Calculated properties

* boron disulfide (BS$_2$) in P2$_1$/c, monoclinic, S-site Br (BrS), 4e (0.24, 0.03, 0.27): hybrid DFT (HSE06) (+/0) CTL above the VBM 1.20 eV, (+/0) CTL below the CBM 2.06 eV, (0/-) CTL above the VBM 1.68 eV, (0/-) CTL below the CBM 1.59 eV
* Mo$_{0.048}$Hf$_{0.952}$S$_2$ in P$\bar{3}$m1, trigonal, random solid solution: hybrid DFT (HSE06) calculated energy band gap 1.07 eV
* LaBiCu$_2$O$_2$Se$_2$ in P4mm, tetragonal, O-site F (FO): r²SCAN with HSE06 band edges (+/0) CTL above the VBM 1.01 eV, (+/0) CTL below the CBM 0.00 eV
* skutterudite iridium triphosphide, (110) surface, terminated by 2 P over Ir$_2$P$_2$, from the bulk band edges: DFT (r2SCAN) electron affinity (EA) 4.29 eV
* IrSb$_{0.75}$As$_{2.25}$ in Im$\bar{3}$, cubic, random solid solution: hybrid DFT (HSE06) band gap from the valence band maximum to the conduction band edge at P 0.70 eV, band gap from the valence band maximum to the conduction band edge near k = (0.23, 0.21, 0) 0.75 eV
* CaTe$_2$O$_5$ in P2$_1$/c, monoclinic, (010) surface, terminated by O (out of TeO) over Ca, Te, Te (out of TeO) and O: DFT (r2SCAN) perpendicular relaxation of the outermost oxygen atoms away from the slab's central plane 0.01 Å
* Sc$_2$Nb$_3$Si$_4$ in Pnma, orthorhombic, (100) surface, terminated by half a plane of Sc over Si: DFT (r2SCAN) electron work function 3.47 eV
* MgZn4Se5 in P3m1, (10-10) surface, ending in Mg2Zn3Se5 over Zn5Se5, from the bulk band edges: DFT (r2SCAN) ionization potential (IP) 5.84 eV
* Mg$_3$ZnO$_4$ in P4/mmm, tetragonal, Mg interstitial (Mg$_{i}$), at the chemical potential limit most favorable to the defect: r²SCAN with HSE06 band edges (remark: further charges may be stable) E$_f$(q = +2, E$_F$ = E$_{VBM}$) 2.01 eV
* Sr$_2$MgTeO$_6$ in C2/m, monoclinic: DFT (r2SCAN) average volume per atom 12.4 Å^3/atom
* thallium pyrovanadate (Tl$_4$V$_2$O$_7$) in P$\bar{3}$m1, trigonal, (10$\bar{1}$1) surface, terminated by 2 O over Tl, from the bulk band edges: DFT (r2SCAN) electron affinity (EA) 3.16 eV
* MgNi$_6$Si$_6$ in P6/mmm, hexagonal, (10$\bar{1}$1) surface, terminated by Si over 3 Ni: DFT (r2SCAN) electron work function 5.14 eV
* Rb$_3$BiSe$_3$ in P2$_1$3, cubic, (110) surface, terminated by Se over Rb, from the bulk band edges: r²SCAN+rVV10 electron affinity (EA) 2.63 eV
* RbSmO$_2$ in R$\bar{3}$m, rhombohedral, Sm-site Zr (ZrSm): r²SCAN with HSE06 band edges (remark: further charges may be stable) zero-phonon transition energy for hole capture by the q = 0 defect 4.65 eV, lattice relaxation energy for hole capture by the 0 charge state 0.88 eV, average vibrational quantum for hole capture by a center of charge 0 57 meV, Huang–Rhys factor (lower bound) for hole capture in the 0 charge state 15.5, classical barrier for nonradiative hole capture in charge state 0 4.03 eV, photoluminescence peak energy for radiative recombination of a valence-band hole with the defect in charge state 0 3.77 eV
* MgPdPt$_2$O$_6$ in Cmmm, orthorhombic, H interstitial (H$_{i}$), equilibrated with the crystal's decomposition phases: r²SCAN with HSE06 band edges (remark: further charges may be stable) formation energy (E$_F$ = E$_g$/2) 1.55 eV
* 4H-tin(IV) sulfide, S-site P (PS), position 2a, x/a = 0, y/b = 0, z/c = 0.12: hybrid DFT (HSE06) (remark: further charges may be stable) (3+/-) CTL above the VBM 1.22 eV, (3+/-) CTL below the CBM 0.93 eV